Computed values

Q: What does HSE06+D3 give for TiAs2O6F2 (space group P-3)?
A: The calculated VBM–CBM gap is 5.07 eV.

Task: estimate the HSE06 result for MoSi2-type AlAu₂.
Answer: lowest zone-center optical phonon frequency (negative if imaginary) 85.51 1/cm

Q: What does PBEsol give for SnHgCu₂S₄ (space group I-42m)?
A: The E_form is -0.34 eV/atom.

Q: What does PBEsol give for Cs2GaScO4 (space group P2/m)?
A: The lowest zone-center optical phonon frequency (negative if imaginary) is 19.12 1/cm, the average high-frequency dielectric constant is 4.782 and the zero-frequency electronic refractive index (directional average) is 2.187.

Task: estimate the BLYP result for AlW (space group P4/nmm).
Answer: electronic DOS in a window of about ±0.2 eV centered on the Fermi energy 0.469 states/eV per atom and mean carrier speed at the Fermi energy 4.718 10⁵ m/s

Task: estimate the PBEsol result for SnPdPtMg (space group F-43m).
Answer: mean atomic volume 16.5 A^3/atom

Task: estimate the r2SCAN result for BiNiSe (space group Pmn2₁).
Answer: a-axis length 3.874 Å, unit-cell parameter b 5.165 Å, unit-cell parameter c 6.217 Å, density ρ 9.256 g/cm3 and average nearest-neighbor distance ⟨d_NN⟩ 2.501 Å

Q: What does WC give for ScSbSe (space group P4/nmm) (+1.5% uniaxial strain along [001])?
A: The calculated VBM–CBM gap is 0.00 eV.

Q: What does HSE06 give for MgIn₂Se₄ (magnesium indium selenide) (space group I-42m) (+1.6% biaxial strain in the (110) plane)?
A: The lowest zone-center optical phonon frequency (negative if imaginary) is 65.46 1/cm.

Task: estimate the PET-OMat-S (machine-learned potential) result for CdZr₂N (space group Cmcm).
Answer: mean atomic volume 17.2 A^3/atom

Task: estimate the r2SCAN result for SrBaS₂O₈ (space group R-3) (at 10 GPa) (remark: without LO-TO splitting).
Answer: top zone-centre optical mode 1188 1/cm

Q: What does LDA give for D022 VNi3 (space group I4/mmm)?
A: The mean carrier speed at the Fermi energy is 2.720 10⁵ m/s.

Task: estimate the r2SCAN result for LiNaRb₂Br₄ (space group P4mm).
Answer: E_form -1.93 eV/atom

Task: estimate the PBEsol result for Cd₃Ba₂Ge (space group R-3m) (remark: doubtful).
Answer: unit-cell parameter c 15.73 Å

Task: estimate the SevenNet-0 (machine-learned potential) result for NaTlIn2Cl4 (space group P2/m).
Answer: bulk modulus B 22 GPa

Task: estimate the HISS result for In₃Mg (space group I4/mmm) (remark: without LO-TO splitting).
Answer: top zone-centre optical mode 166 1/cm

Task: estimate the rVV10 result for MoBr₆ (space group P-31m).
Answer: lowest zone-center optical phonon frequency (negative if imaginary) 46.28 1/cm

Q: What does PET-MAD-S 1.6 (machine-learned potential) give for RuPb2 (space group I4/mcm) (at 6 GPa) (remark: without LO-TO splitting)?
A: The top zone-centre optical mode is 191 1/cm.

Q: What does r2SCAN give for Tl₂MgCaCl₆ (space group R-3)?
A: The density ρ is 4.214 g/cm3, the average nearest-neighbor distance ⟨d_NN⟩ is 2.667 Å, the a-axis length is 7.322 Å, the unit-cell parameter c is 17.46 Å and the avg. NN distance at the Ca site (6 neighbors) is 2.705 Å.

Task: estimate the AM05 result for SnMgPbS₃ (space group Imm2) (remark: without LO-TO splitting).
Answer: top zone-centre optical mode 253 1/cm

Task: estimate the LDA result for RuMo (space group Pmma).
Answer: electronic DOS in a window of about ±0.2 eV centered on the Fermi energy 1.219 states/eV per atom and mean carrier speed at the Fermi energy 3.625 10⁵ m/s

Task: estimate the PBEsol result for BaSrCa2Pt (space group P4/mmm).
Answer: E_form -0.39 eV/atom

Task: estimate the HSE06 result for VBiPbO₅ (space group P-1).
Answer: calculated VBM–CBM gap 4.00 eV

Experimentally, SrGa2O4 (phase not stated) has a static permittivity of 9.2 (ceramic, at microwave frequency, sintered at 1275 C).
Q: What does PBEsol give for SrGa₂O₄ (strontium gallate) (space group Fd-3m)?
A: The low-frequency dielectric constant is 12.7.

Task: estimate the HSE06 result for Ca₂GeSe₄ (space group Ama2).
Answer: calculated minimum direct band gap 2.603 eV

Q: What does r2SCAN give for Ag₄Au₃ (space group Immm) (+3.6% uniaxial strain along [010], other dimensions held) (remark: without LO-TO splitting)?
A: The top zone-centre optical mode is 133 1/cm.

Q: What does r2SCAN give for NaBrF₂ (space group P6₃/mmc) (at 12 GPa) (remark: doubtful)?
A: The average high-frequency dielectric constant is 2.636 and the zero-frequency electronic refractive index (directional average) is 1.624.

Q: What does r2SCAN+D3(BJ) give for ZrTaSnSe6 (space group P3m1) (remark: without LO-TO splitting)?
A: The top zone-centre optical mode is 276 1/cm.

Task: estimate the PBEsol+DMFT result for Ni6AlAs (space group P4/mmm).
Answer: maximum long-time d-shell magnetic moment in the paramagnetic phase 0.121 μB, largest instantaneous d-shell magnetic moment 1.004 μB and quasiparticle mass renormalisation 1.592

Task: estimate the r2SCAN-L result for Ga₂InSb₃ (space group C2/m).
Answer: calculated VBM–CBM gap 0.00 eV

Task: estimate the PBEsol result for Rb₄CsICl₄ (space group Imm2).
Answer: calculated VBM–CBM gap 4.00 eV

Task: estimate the SevenNet-0 (machine-learned potential) result for Mo₂TaTiGe₂ (space group P4mm) (remark: doubtful: the cell is unstable against strain in DFT).
Answer: elastic tensor component C11 187.6 GPa, elastic tensor component C12 198.2 GPa, elastic tensor component C13 150.4 GPa, elastic tensor component C33 307.4 GPa and elastic tensor component C44 28.81 GPa